{"compound": "trigonal In3Pd2", "space_group": "P-3m1, no. 164", "system": "Ir_{Pd}, sublattice concentration 1/12", "method": "r2SCAN+SOC", "electronic density of states near the Fermi level (within about 0.4 eV) [states/eV per atom]": 0.303}
{"compound": "AlB2-type YB2", "space_group": "P6/mmm", "system": "V substituting for Y, 1 in 8", "method": "SG4", "electronic density of states near the Fermi level (within about 0.4 eV) [states/eV per atom]": 0.330}
{"compound": "trigonal AuMg3", "space_group": "P31m, no. 157", "method": "optB88-vdW", "electronic density of states near the Fermi level (within about 0.4 eV) [states/eV per atom]": 0.280}
{"compound": "trigonal NbHf3S8", "space_group": "P-3m1, no. 164", "system": "As_{S} (site 3 of 4), sublattice concentration 1/24", "method": "optB88-vdW", "electronic density of states near the Fermi level (within about 0.4 eV) [states/eV per atom]": 0.342}
{"compound": "trigonal Al5InN3P3", "space_group": "P3m1, no. 156", "system": "V_{P}^× (next to 1 Al and 3 In), 48-atom supercell", "method": "PBEsol", "electronic density of states near the Fermi level (within about 0.4 eV) [states/eV per atom]": 0.112}
{"compound": "tetragonal Pt4IrMg5", "space_group": "P4/mmm, no. 123", "system": "Mg_{Pt}^× (next to 8 Mg and 6 Pt), 40-atom supercell", "method": "HSE06", "electronic density of states near the Fermi level (within about 0.4 eV) [states/eV per atom]": 0.267}
{"compound": "trigonal SnGe2Si5", "space_group": "P3m1, no. 156", "system": "Co_{Si} (site 4 of 10), sublattice concentration 1/30", "method": "PBEsol", "electronic density of states near the Fermi level (within about 0.4 eV) [states/eV per atom]": 0.167}
{"compound": "orthorhombic Pt2W", "space_group": "Immm, no. 71", "method": "r2SCAN-L", "electronic density of states near the Fermi level (within about 0.4 eV) [states/eV per atom]": 0.522}
{"compound": "C14 Laves phase Na2Ba", "space_group": "P63/mmc", "method": "r2SCAN+SOC", "electronic density of states near the Fermi level (within about 0.4 eV) [states/eV per atom]": 0.798}
{"compound": "tetragonal GaCu2BaSe4", "space_group": "I-42m, no. 121", "method": "HSE06", "electronic density of states near the Fermi level (within about 0.4 eV) [states/eV per atom]": 0.317}
{"compound": "trigonal Pd2LaBaAs2", "space_group": "P-3m1, no. 164", "method": "HSE06", "electronic density of states near the Fermi level (within about 0.4 eV) [states/eV per atom]": 0.250}
{"compound": "triclinic BiLa6Sb3Te2", "space_group": "P-1, no. 2", "method": "r2SCAN", "electronic density of states near the Fermi level (within about 0.4 eV) [states/eV per atom]": 0.379}
{"compound": "tetragonal Ni2Rh3", "space_group": "I4/mmm, no. 139", "system": "V_{Ni}^×, 25-atom supercell", "method": "HSE06", "remark": "doubtful: the cells may be in different spin or electronic states, so their differences needn't come from the stated change", "electronic density of states near the Fermi level (within about 0.4 eV) [states/eV per atom]": 0.967}
{"compound": "trigonal TiHf3C2S2", "space_group": "P3m1, no. 156", "system": "B_{C} (next to 3 Hf and 3 Ti), sublattice concentration 1/8", "method": "HSE06", "electronic density of states near the Fermi level (within about 0.4 eV) [states/eV per atom]": 0.172}
{"compound": "Ti4MoBi", "space_group": "C2/m", "method": "vdW-DF3-opt2", "electronic density of states near the Fermi level (within about 0.4 eV) [states/eV per atom]": 0.912}
{"compound": "orthorhombic AuPd4La2Sb3", "space_group": "C222, no. 21", "system": "Cd_{Sb} (4-fold site), sublattice concentration 1/9", "method": "PBEsol", "electronic density of states near the Fermi level (within about 0.4 eV) [states/eV per atom]": 0.527}
{"compound": "tetragonal La2AsSe", "space_group": "P4/mmm, no. 123", "system": "V_{As}^×, 32-atom supercell", "method": "HSE06", "remark": "doubtful: the average over energy may be far from the value at the Fermi level itself, and can even change the other way", "electronic density of states near the Fermi level (within about 0.4 eV) [states/eV per atom]": 0.366}
{"compound": "monoclinic Sc6Te2Se", "space_group": "C2/m, no. 12", "method": "r2SCAN-L", "electronic density of states near the Fermi level (within about 0.4 eV) [states/eV per atom]": 0.863}
{"compound": "ScIr2Ga4", "space_group": "R-3m", "method": "HSE12s", "electronic density of states near the Fermi level (within about 0.4 eV) [states/eV per atom]": 0.349}
{"compound": "tetragonal Ti4HfC5", "space_group": "I4/m, no. 87", "system": "V_{Hf}^×, 40-atom supercell", "method": "r2SCAN", "electronic density of states near the Fermi level (within about 0.4 eV) [states/eV per atom]": 0.213}
{"compound": "HfTaSn2S8", "space_group": "C2/m", "system": "In substituting for Sn, 1 in 4", "method": "r2SCAN+D3(BJ)", "electronic density of states near the Fermi level (within about 0.4 eV) [states/eV per atom]": 0.317}
{"compound": "CaMo2O4", "space_group": "Cmcm", "system": "neutral Mo vacancy, 42-atom cell", "method": "HSE06", "electronic density of states near the Fermi level (within about 0.4 eV) [states/eV per atom]": 0.182}
{"compound": "triclinic Sn4Cu5Au", "space_group": "P1, no. 1", "system": "Cu_{i}^×, 30-atom supercell", "method": "HSE06", "electronic density of states near the Fermi level (within about 0.4 eV) [states/eV per atom]": 0.259}
{"compound": "monoclinic Ge10Si5C", "space_group": "Pm, no. 6", "system": "In_{Ge} (site 3 of 10), sublattice concentration 1/20", "method": "GFN1-xTB (tight binding)", "electronic density of states near the Fermi level (within about 0.4 eV) [states/eV per atom]": 0.139}